Simulation summary

| Formula | System | Theory | Remark | Energy above the polar orthorhombic phase (Pca2_1) [meV per formula unit] |
|---|---|---|---|---|
| monoclinic Hf0.5Zr0.5O2, space group P21/c, with Gd on 12.5% and Ta on 12.5% of cation sites | stress-free, one quasi-random Hf12Zr12Gd4Ta4O64 cell | r2SCAN+rVV10 | not checked against measurements | -16.4 |
| P21/c Hf0.5Zr0.5O2 with 18.8% of the cations replaced by Ge | stress-free, one quasi-random Hf13Zr13Ge6O64 cell | HSE06 on r2SCAN+rVV10 geometries | not checked against measurements; the polar phase is strongly distorted; the monoclinic phase is strongly distorted | -54.4 |
| antipolar Pbca phase of HfO2 with Y substituted on 6.25% of the cation sites and 1.56% of the O sites vacant for charge compensation | stress-free, one quasi-random Hf30Y2O63 cell | r2SCAN+rVV10 | not checked against measurements | -14.4 |
| P21/c ZrO2 with 12.5% of the cations replaced by Cr, charge-balanced by O vacancies at 3.12% site concentration | stress-free, one quasi-random Zr28Cr4O62 cell | r2SCAN | not checked against measurements | -55.6 |
| tetragonal (P42/nmc) ZrO2 co-doped with 12.5 at.% Gd and 12.5 at.% Ta (cation basis) | stress-free, one quasi-random Zr24Gd4Ta4O64 cell | PBEsol | the same calculation in r2SCAN+rVV10 missed its lab check | -16.0 |
| dual cation-doped m-Hf0.5Zr0.5O2 (P21/c) with La on 6.25% and Y on 6.25% of cation sites and charge-compensating vacancies on 3.12% of O sites | stress-free, one quasi-random Hf14Zr14La2Y2O62 cell | r2SCAN | not checked against measurements | -20.2 |
| tetragonal (P42/nmc) HfO2 with uncompensated O vacancies on 3.12% of the O sites | stress-free, Hf32O62 cell | r2SCAN+rVV10 | this method missed its lab check | 73.6 |
| Pbcn-phase Hf0.5Zr0.5O2 with Te substituting 12.5% of the cations | stress-free, one quasi-random Hf14Zr14Te4O64 cell | r2SCAN | not checked against measurements | 49.4 |
| dual cation-doped m-ZrO2 (P21/c) with Gd on 6.25% and Ce on 3.12% of cation sites and charge-compensating vacancies on 1.56% of O sites | stress-free, one quasi-random Zr29Gd2CeO63 cell | HSE06 on r2SCAN+rVV10 geometries | not checked against measurements | -37.8 |
| Al/Nb co-doped orthorhombic Pbcn HfO2 with 12.5% Al and 12.5% Nb on the cation sites | stress-free, one quasi-random Hf24Al4Nb4O64 cell | r2SCAN+rVV10 | not checked against measurements | -5.2 |
| non-polar orthorhombic (Pbcn) HfO2 with Zr on 75% of the cation sites, with the dopants filling adjacent cation planes in turn, normal to the polar phase's c axis | stress-free, Zr24Hf8O64 cell | HSE06 on r2SCAN+rVV10 geometries | not checked against measurements | 31.6 |
| tetragonal (P42/nmc) Hf0.5Zr0.5O2 with In on 3.12% of the cation sites and Ta on 3.12% of the cation sites | stress-free, one quasi-random Hf15Zr15InTaO64 cell | r2SCAN | the same calculation in r2SCAN+rVV10 missed its lab check | 55.0 |
| Ga,F-codoped t-ZrO2 (P42/nmc) with 3.12% Ga on the cation sublattice and 1.56% F on the anion sublattice | stress-free, one quasi-random Zr31GaO63F cell | r2SCAN+rVV10 | this method missed its lab check | 15.5 |
| Pbca HfO2 doped with 3.12% Ca on the cation sublattice, with 1.56% charge-compensating plus 1.56% uncompensated vacancies on the O sublattice | stress-free, one quasi-random Hf31CaO62 cell | PBEsol | not checked against measurements | -13.6 |
| non-polar orthorhombic (Pbcn) HfO2 with Si on 6.25% of the cation sites, with the dopants filling adjacent cation planes in turn, normal to the polar phase's c axis | stress-free, Hf30Si2O64 cell | r2SCAN+rVV10 | not checked against measurements | 37.0 |
| tetragonal (P42/nmc) HfO2 with Sn on 18.8% of the cation sites | stress-free, one quasi-random Hf26Sn6O64 cell | r2SCAN+rVV10 | this method missed its lab check; the tetragonal cell is distorted, and is tetragonal only on average | 55.7 |